Simulation summary

- rutile tin dioxide (P4$_{2}$/mnm), Ir replacing Sn, charge +2, spin 1/2, about D2h symmetry: r2SCAN on HSE06 geometries net spin on all the Ir atoms 0.52 electrons, net spin on all the O atoms 0.47 electrons, net spin on all the Sn atoms 0.00 electrons
- wurtzite zinc oxide, Ir replacing Zn, 0 charge state, S = 3/2, near-C3v symmetry: DD-PBE0 on HSE06 geometries net spin on all the Ir atoms 2.28 electrons, net spin on all the O atoms 0.64 electrons, net spin on all the Zn atoms 0.08 electrons